Compound & Space group & Case & Functional & Remark & Result \\
\hline
pair of identically oriented H-MoTe$_{2}$ monolayers gliding over each other from AbA BcB to AbA CaC stacking & - & ε$_{xx}$ = ε$_{yy}$ = -4%, atomic planes listed from the bottom, A/B/C for anions and a/b/c for cations & optB86b-vdW & not checked against measurements; sensitive to the choice of valence shells & energy of a shear domain wall (Frenkel-Kontorova model) 0.968 eV/nm; energy of a tensile domain wall (Frenkel-Kontorova model) 1.529 eV/nm; width of a tensile domain wall (Frenkel-Kontorova model) 6.42 nm \\
amorphous mixed oxide of indium, gallium and zinc in the atomic proportions 1:3:2 & - & O atom (of a hydroxyl; neighbours Ga at 2.05 Å (which has 5 O), In at 2.28 Å (5 O), In at 2.34 Å (6 O); H at 0.991 Å; 0.99 Å from the defect) at interstitial H (charge +1; as a hydroxyl; nearest metals Ga at 2.4 Å, Zn at 2.6 Å, In at 2.6 Å, Ga at 2.7 Å and Zn at 2.9 Å), broadened by 1 eV, energy scale aligned to the experimental peak of ZnO & r2SCAN with a full core hole & not checked against measurements; a learned potential made the glass & peak cross-section of the O K-edge absorption (1st of 3 peaks) 1.15 Mb; peak cross-section of the O K-edge absorption (2nd of 3 peaks) 1.19 Mb; peak cross-section of the O K-edge absorption (3rd of 3 peaks) 0.77 Mb \\
GaAl7N8 & Cm & B on N's site, an ordered alloy, on the 4b site with 3 Al + 1 Ga neighbours at a mean 1.90 Å & r²SCAN & the spin is unsure; this charge state isn't settled & local moment on the B atom (charge +1, in its PAW sphere) 0.91 μB; local moment on the B atom (charge 0, in its PAW sphere) 0.61 μB; local moment on the B atom (charge -1, in its PAW sphere) 0.31 μB \\
amorphous In-Ga-O with In:Ga = 1:1 & - & O atom (bonded to 2 In and 1 Ga at 1.88 to 2.09 Å), non-defective cell, melt-quench realization 1 & r2SCAN with semicore states & such values missed their lab check; a learned potential made the glass; the sign means little, as η is near 1 & quadrupole coupling C_Q of ¹⁷O 4.98 MHz \\
Bi$_{7}$Cu$_{4}$S$_{12}$ & C2/m & r²SCAN geometry, b < c < a setting & r2SCAN + Boltzmann transport with a constant mean free path & not checked against measurements & transverse orbital magnetoresistance Δρ/ρ (averaged over three axes, with field times mean free path at 100 T nm) 1.5 %; transverse orbital magnetoresistance Δρ/ρ (averaged over three axes, with field times mean free path at 1000 T nm) 50 %; longitudinal orbital magnetoresistance Δρ/ρ (averaged over three axes, with field times mean free path at 100 T nm) 0.72 %; longitudinal orbital magnetoresistance Δρ/ρ (averaged over three axes, with field times mean free path at 1000 T nm) 16 % \\
CH$_{3}$NH$_{2}$ on Al/Co-terminated CoAl(110) & - & - & optB88-vdW//rev-vdW-DF2 & the same calculation in rev-vdW-DF2 missed its lab check & adsorption energy (negative if bound) -1.10 eV; formation energy (against CH4(g), NH3(g) and H2(g)) -0.07 eV \\
intermediate in the aqueous oxidation of the Si-Ge bond of Si(OH)3-GeH3 (a cluster model of SiGe) by HO2⁻ & - & 3 further explicit waters, etchant at 1 mol/L, multistep oxidation; at this point: adduct & ωB97M-V/SMD//B3LYP-D4 & - & Si-Ge Wiberg bond order (bond to the leaving group) 0.79; intrinsic atomic orbital charge on the central Si 1.57 e; intrinsic atomic orbital charge on the leaving Ge 0.09 e \\
single W adatom on one pseudomorphic layer of Mo grown on Ru(0001) & - & - & transition-state theory on PBEsol with r2SCAN+rVV10's prefactor & not checked against measurements; the added element's arrangement is assumed & rate per path of hopping in the easiest direction (25 °C) 1e+07 s⁻¹; rate per path of hopping in the easiest direction (100 °C) 1.2e+08 s⁻¹; rate per path of hopping in the easiest direction (250 °C) 2e+09 s⁻¹; rate per path of hopping in the easiest direction (400 °C) 9.4e+09 s⁻¹ \\
interstitial Ga atom located within the sheet of suspended monolayer GaSe & - & - & dielectric-dependent range-separated hybrid r2SCAN & - & most stable charge with Fermi level in mid gap 1 e; highest stable charge 1 e; lowest stable charge -1 e \\
antiparallel bilayer of H-WTe2 on H-MoTe2 in AbA CbC stacking & - & site order bottom to top, uppercase = anion, coherently strained layers & HSE06 on r2SCAN+rVV10 geometries & not checked against measurements & calculated band gap 1.32 eV \\
the aqueous equilibrium [TeCl2(OH)2(H2O)] + Cl⁻ + H⁺ ⇌ [TeCl3(OH)(H2O)] + H2O & - & - & ωB97M-V/SMD//B3LYP-D4 with 12 explicit outer waters & not checked against measurements, and ωB97M-V/SMD's mean absolute error on binding constants is 1.8 log units & log10 of the equilibrium constant at 25 °C -3.8; standard Gibbs energy of reaction at 25 °C 21.6 kJ/mol \\
clean Ge(001)-2×1, strained by −3.0% in its plane & - & neutral Si atom on Ge's site, 1.20 nm² cell & r2SCAN+rVV10 & this method missed its lab check & segregation energy from the ninth atomic layer to the sixth atomic layer (negative if favourable) 0.00 eV \\
gaseous GaCl3(py) & - & name: trichloro(pyridine)gallium & r2SCAN-D4//ωB97X-D3(BJ) & not checked against measurements & vertical ionization energy 9.75 eV; adiabatic ionization energy 9.49 eV; vertical electron affinity 0.94 eV; adiabatic electron affinity 1.46 eV; anion vertical detachment energy 1.75 eV \\
amorphous mixed oxide of indium, gallium and zinc in the atomic proportions 5:1:6 & - & Zn atom (neighbours O at 1.94, 1.94, 2.02 and 2.04 Å; nearest metal Zn at 3.04 Å; 4.36 Å from the defect) at interstitial H (charge 0; as H on metal; nearest metals Zn at 1.7 Å, In at 2.5 Å, Zn at 3.1 Å, In at 3.1 Å and In at 3.3 Å) & HSE06 on r2SCAN geometries & a learned potential made the glass; the structure isn't a minimum in HSE06; the isotropic part lacks core polarization; this form is never the stable one in HSE06 & isotropic ⁶⁷Zn hyperfine coupling -2.5 MHz; principal ⁶⁷Zn hyperfine value (smallest in size) -1.0 MHz; principal ⁶⁷Zn hyperfine value (middle in size) -2.8 MHz; principal ⁶⁷Zn hyperfine value (largest in size) -3.6 MHz \\
methylated a-SiO$_{2}$ (SiOCH model) with 2.8 Si-CH$_{3}$ and 1.4 OH per nm² & - & butylphosphonic acid adsorbed, 1.45 nm² of surface per supercell & transition-state theory on ωB97M-V//r2SCAN+rVV10 & not checked against measurements; one patch of a glass that a learned potential made; the slab may have a lower form & Arrhenius activation energy of molecular desorption (250 °C) 1.20 eV; log10 of the rate constant of molecular desorption in s⁻¹ (150 °C) 5.1; log10 of the rate constant of molecular desorption in s⁻¹ (250 °C) 7.9; log10 of the rate constant of molecular desorption in s⁻¹ (350 °C) 9.7; log10 of the rate constant of molecular desorption in s⁻¹ (450 °C) 11.0 \\
single Sn dopant replacing a host atom 1.9 Å under the Pd(100) surface & - & - & BEEF-vdW on rescaled rev-vdW-DF2 geometries & the same calculation in rev-vdW-DF2 missed its lab check on pure metals & substitution energy (Sn taken from solid α-Sn, Pd returned to solid Pd) -2.34 eV; segregation energy (from the like site 3.9 Å deep, negative if this site is favored) -0.09 eV \\
alpha-aluminium trifluoride & R-3c & Cl atom occupying a F lattice site & DD-RSH-CAM & - & distance from the Cl atom to its nearest neighbour, Al (charge 0) 2.16 Å; displacement of the Cl atom from the lattice site (charge 0) 0.67 Å \\
breakdown of CHCN already adsorbed on molybdenum (110) into CH* and CN* & - & - & r2SCAN+rVV10//rev-vdW-DF2 & the same calculation in rev-vdW-DF2 missed its lab check & activation barrier from the adsorbed reactant 0.45 eV \\
a-HfO$_{2}$ (6.7 OH/nm²) & - & reaction butanal → butanal* (bound by its C and its O), 1.19 nm² of surface per supercell & optB88-vdW//r2SCAN+rVV10 & r2SCAN+rVV10 missed its lab check on barriers; one patch of a glass that a learned potential made & activation barrier (from the adsorbed state) 0.43 eV; transition-state energy (relative to the separated reactants) -0.81 eV \\
gaseous GeClI3 & - & name: chlorotriiodogermane & ωB97X-D3(BJ) & - & zero-point energy 0.106 eV; lowest harmonic wavenumber 62 cm-1; highest harmonic wavenumber 445 cm-1 \\
amorphous Ga-Zn-O with Ga:Zn = 2:1 & - & O atom (bonded to 3 Ga and 1 Zn; to 2 Ga and 1 Zn without the defect; 2.83 Å from the defect) at interstitial H (charge -1; as H on metal; nearest metals Ga at 1.6 Å, Zn at 1.8 Å, Ga at 2.9 Å, Ga at 3.2 Å and Zn at 3.2 Å) & r²SCAN & such values missed their lab check; a learned potential made the glass; usually not the lowest form at this charge; includes a lasting rearrangement of the glass & quadrupole coupling C_Q of ¹⁷O 3.15 MHz; field-gradient asymmetry η 0.89 \\
amorphous In-Zn-O with In:Zn = 1:2 & - & O atom (bonded to 1 In and 3 Zn at 1.97 to 2.07 Å), non-defective cell, melt-quench realization 1 & LAK on r2SCAN geometries & such values missed their lab check; a learned potential made the glass; the sign means little, as η is near 1 & quadrupole coupling C_Q of ¹⁷O 2.42 MHz \\
a free-standing (110) film of 6 cation layers cut from tetragonal (P42/nmc) Hf0.5Zr0.5O2 & - & indexed on a 3.6 × 3.6 × 5.2 Å cell, Hf and Zr in alternate planes, with 1 × (O replaced by NH) on each face per 26 Å² cell & r2SCAN+rVV10 & not checked against measurements; it may have no barrier to the lower form; sensitive to the arrangement of H; only metastable; the k-mesh can miss a band edge & ionisation energy (mean of both faces) 5.79 eV; electron affinity (mean of both faces) 2.67 eV; calculated band gap (counting any surface states) 3.11 eV \\
amorphous InGaZnO$_{4}$ & - & In atom (bonded to 5 O and 1 H; to 6 O without the defect; 1.95 Å from the defect) at an O vacancy holding one H (charge +1; as H on metal; the missing O was bonded to 3 In and 1 Ga; nearest metals In at 1.9 Å, In at 2.1 Å, Ga at 2.4 Å, In at 2.4 Å and Ga at 3.3 Å) & HSE06 on r2SCAN geometries & such values missed their lab check, which had only other elements; a learned potential made the glass; includes a lasting rearrangement of the glass & quadrupole coupling C_Q of ¹¹⁵In 238 MHz \\